Simulation summary

the (100) tetragonal MoTa8 surface in I4/mmm was studied in r²SCAN, where its work function equals 3.8 eV. Within r²SCAN, the (001) orthorhombic Sr2Zn7 surface in Cmcm is found to have a work function of 3.1 eV. the (101) orthorhombic AlPtSc surface in Pnma was studied in r²SCAN, where its work function equals 3.6 eV. The (010) surface of Ti2CuSi4 in Cmcm was studied in r²SCAN, where its work function equals 4.2 eV. Within r²SCAN, the (111) surface of CsCl-type LiAg in Pm-3m is found to have a work function of 3.4 eV. Within r2SCAN+rVV10, the (211) A15 AuZr3 surface in Pm-3n is found to have a work function of 3.7 eV. Within r²SCAN, the (110) monoclinic LiSSc4Se5 surface in C2/m is found to have a work function of 3.8 eV. the (2-1-12) trigonal NOTi6 surface in P-31c was studied in r²SCAN, where its work function equals 4.0 eV. Within r²SCAN, the (212) surface of Pd13Ge2 in P-1 is found to have a work function of 5.0 eV. Within r²SCAN, the (103) surface of PaSc3Os4 in P4/mmm is found to have a work function of 3.4 eV. the (001) orthorhombic GeSi2Ti5 surface in Cmcm was studied in r²SCAN, where its work function equals 3.4 eV. the (310) tetragonal Cu4LaY5 surface in P4/m was studied in r²SCAN, where its work function equals 3.2 eV. Within r²SCAN, the (112) tetragonal Ag5AlZn4 surface in P4/mmm is found to have a work function of 4.3 eV. the (11-1) monoclinic MnO4Pd surface in P21/c was studied in r²SCAN, where its work function equals 7.3 eV. The (101) surface of Co4Be3B in P4/mmm was studied in GGA-PBEsol, where its work function equals 4.6 eV. the (121) orthorhombic Er4Ge4Li surface in Pnma was studied in r²SCAN, where its work function equals 2.6 eV. the (11-1) monoclinic Fe13Ge2 surface in C2/m was studied in r²SCAN, where its work function equals 4.1 eV. the (11-26) hexagonal B6Nb2Sc surface in P6/mmm was studied in r²SCAN, where its work function equals 4.0 eV. Within r²SCAN, the (131) orthorhombic Cd3HoPb surface in Cmmm is found to have a work function of 3.9 eV. The (0001) surface of Sr2Cd6In in P-3m1 was studied in r²SCAN, where its work function equals 2.8 eV. the (001) orthorhombic Mn3Zn11 surface in Immm was studied in r²SCAN, where its work function equals 4.4 eV. Within r2SCAN+rVV10, the (314) surface of Nb6MoRu in I4/mmm is found to have a work function of 3.9 eV. The (110) surface of Ti5Te4 in I4/m was studied in r²SCAN, where its work function equals 4.0 eV. the (01-18) rhombohedral Ho3S2 surface in R-3m was studied in r²SCAN, where its work function equals 2.8 eV.